Computed values

MgPd2Ga in P4/mmm, tetragonal; GGA-PBEsol; volume per atom 15 A^3/atom
ScSbO4 in C2/m; r2SCAN meta-GGA; volume per atom 14 A^3/atom